[vdW-DF-cx] Al2CF2 (space group #166): theoretical smallest direct gap = 0.882 eV